Computed values

HSE06 predicts that Ba2KSe2Cl [P3m1, No. 156] has a computed band gap of 3.09 eV.